{"formula": "Se on S's site beside a vacancy of S across the layer in free-standing monolayer 2H-MoS2", "xc": "r²SCAN+rVV10", "remark": "not checked against measurements", "neutral defect formation energy (solid selenium and α-sulfur references) [eV]": 3.41}
{"formula": "iron atom replacing hafnium in a free-standing 1T-HfSe2 monolayer", "xc": "r²SCAN+rVV10", "remark": "depends on the cell's size; not checked against measurements", "formation energy when neutral (from bcc Fe and hcp Hf) [eV]": 4.57}